At the HSE06 hybrid DFT level, Ge$_{3}$Si$_{2}$C (P3m1, No. 156) (strained +1.5% in shear between [11$\bar{2}$0] and [0001]) shows a calculated band gap of 0.00 eV.